Formula  Symmetry  System  Method  Remark  Result
h-BN  P63/mmc  B on N's site next to interstitial H, at the measured lattice, charge -1, atom: B with 1 H at 1.21 Å and 3 B at 1.56 to 1.60 Å, part of the defect  r²SCAN  -  ground-state Bader charge of B 1.08 e; change in B Bader charge relative to the perfect crystal -1.14 e
added boron atom in amorphous Ta2N  -  in one cell, at the most stable site, with nearby atoms Ta 2.30, Ta 2.33, Ta 2.40, Ta 2.42, Ta 2.43, Ta 2.44, Ta 2.56, Ta 2.62 Å away  r²SCAN  a most stable site has a host atom moved to another place, and a lower one may have been missed; a learned potential made the glass  Bader atomic charge q(B) -1.62 e; B partial volume (approx.) 7.0 Å^3; maximum atomic displacement in the host (occurring for N) 4.02 Å
bare Cu(100) slab  -  B atom (bonded to 3 Cl, and to 2 Cu of the surface) of intact adsorbed BCl3, coverage 0.99 per nm²  r²SCAN on r²SCAN+rVV10 geometries  -  ground-state Bader charge of B 1.35 e; Bader charge on core-ionised B, counting the hole's positive charge 0.16 e; increase in the adsorbate's Bader electron population with the core hole (an overestimate of the charge transfer) 0.94
GaN  P6_3mc, #186  brittle cleavage along a (10-10) sheet of B solutes occupying Ga lattice sites, wurtzite structure, 1.51 B per nm² or 1 per 4 primitive cells of the plane, neutral cell, cut between atomic planes 1.84 Å apart, with Ga and N outermost on both sides, with B in the crystal before cleaving  r²SCAN  -  q_Bader(B) 2.18 e; minimum B-N distance 1.65 Å; elongation along the sheet normal -0.11 Å
wurtzite BeO  -  complex formed by beryllium-site boron and beryllium-site boron (B_Be–B_Be), charge -2, atom: B with 2 O at 1.40 to 1.62 Å, 1 B at 1.53 Å and 2 Be at 1.97 to 1.99 Å, part of the defect  r²SCAN  leaves out electrons in basins with no nucleus  ground-state Bader charge of B 1.22 e
hafnon (HfSiO4)  -  complex formed by silicon-site boron and hafnium-site lanthanum (B_Si–La_Hf), charge 0, atom: B with 4 O at 1.38 to 1.58 Å, part of the defect  r²SCAN  -  ground-state Bader charge of B 2.38 e
aminated m-HfO2(001) with 3.8 bridging NH2/nm² and 3.8 bridging OH/nm²  -  B atom (bonded to 3 F, and to O of the surface) of intact adsorbed BF3, coverage 0.95 per nm²  r²SCAN on r²SCAN+rVV10 geometries  the surface is metastable, as it has a lower form  ground-state Bader charge of B 2.45 e; Bader charge on core-ionised B, counting the hole's positive charge 2.31 e; increase in the adsorbate's Bader electron population with the core hole (an overestimate of the charge transfer) 0.46
B_i in amorphous Ta40W35Si25  -  relaxed from the largest voids, mean over sites  r²SCAN  a learned potential made the glass  B Bader charge at the local minimum -1.48 e; Bader volume of B at rest 11.2 Å^3; magnetic moment of B at rest (not at a saddle point) 0 μ_B; minimum interatomic distance to B at its resting site 2.13 Å
α-cristobalite SiO2(101) surface with 4.9 single silanol groups per nm²  -  B atom (in C4H10BO2; bonded to 2 O, and to O of the surface) of the adsorbed product of the step O-H* + B(OEt)3 → O-B(OEt)2* + EtOH, coverage 0.61 per nm²  r²SCAN on r²SCAN+rVV10 geometries  the product may have lower forms  ground-state Bader charge of B 2.37 e; Bader charge on core-ionised B, counting the hole's positive charge 2.13 e; increase in the adsorbate's Bader electron population with the core hole (an overestimate of the charge transfer) 0.40
MgO  Fm-3m, #225  complex formed by magnesium-site boron and a missing oxygen atom (B_Mg–v_O), charge +3, atom: B with 3 O at 1.40 to 1.41 Å and 3 Mg at 2.45 to 2.46 Å, part of the defect  r²SCAN  -  ground-state Bader charge of B 2.33 e